* Σ5(310) symmetric tilt grain boundary of Al with segregated Co and Y: VASP (PBEsol) boundary energy -0.726 J/m², segregation energy -1.03 eV per solute, boundary expansion 1.34 Å
* +0.5% strained surface of HS–Si(O)–NH–Si–Cl dimers: VASP (PBE, half hole) N 1s shift -0.92 eV, Si 2p shift of the right atom 1.42 eV
* CsSb4O6Cl (P6/mmm, hexagonal): r²SCAN+rVV10 density 4.59 g/cm³, cohesive energy 4.05 eV/atom
* Al3As2P (Cmc2_1, orthorhombic): r²SCAN energy of formation -0.66 eV per atom